{"compound": "ZnCdP2O7", "space_group": "C2", "method": "r2SCAN", "remark": "doubtful: it includes the strain energy of another functional's geometry", "energy of mixing from Zn2P2O7 and Cd2P2O7 in the C2/m structure [meV/atom]": 2.873}